Calculated properties

Compound	Space group	Method	Mean distance from Th to its 3 nearest neighbours [Å]	Mean distance from Hf to its 3 nearest neighbours [Å]
ThHf2O3I6	Cm, No. 8	r²SCAN+D3(BJ)	2.356	2.123